TaNbSb$_2$O$_{10}$ (Pm), ε$_{biax}$ = -1.2% in the (001) plane / vdW-DF-C09 / electron band mass: 0.50 m0
SrAl$_2$ZrO$_6$ (I$\bar{4}$2m) / rSCAN / electron band mass: 1.28 m0